Compound, Symmetry, Case, Functional, Remark, Electron affinity [eV], expt.
Tl5BiTe4, -, "thin film exposing the (110) face, about 9 Å thick (on the ordered crystal's own axes)", r2SCAN, -, 3.53, -
CsCaSbBr6, "P312, No. 149", "(11-20) surface plane, 3.7 Å film", optB88-vdW, -, 4.30, -
ceria (cerium(IV) oxide), -, "(111) surface plane, 15.6 Å film", optB88-vdW, -, 5.27, CeO2 (Fm-3m): electron affinity 4 eV (from conduction band minimum versus vacuum)
KAg2VO4, "I-42m, No. 121", "(100) surface plane, 5.8 Å film", HISS, -, 3.16, -
Cd2HgTe3, "Imm2, No. 44", "(010) surface plane, 13.8 Å film", HSE12, -, 3.89, -
TeSe5, "C2, No. 5", "(100) surface plane, 21.1 Å film", PBEsol, -, 5.04, -
Ag2HgSI2, "Cmc21, No. 36", "(100) surface plane, 20.3 Å film", PBEsol, -, 4.38, -
CdZn4Te5, I-4, "(100) surface, 14.6 Å film", WC, -, 4.07, -
InSb2Se, "P-1, No. 2", "(100) surface plane, 8.0 Å film", TASK, -, 4.21, -
LiGaSi2O6, "C2/c, No. 15", "(001) surface plane, 9.9 Å film", HSE06, -, 3.35, -
tin(II) sulfide, "P212121, No. 19", "(001) surface plane, 8.3 Å film", PBEsol, -, 3.81, "SnS (Pnma): electron affinity 3.65 eV (single crystal, 300 K, XPS and IPES)"
Sr2FeTaO6, P21/c, "(010) surface, 8.4 Å film", PBEsol, not the ground state, 4.89, -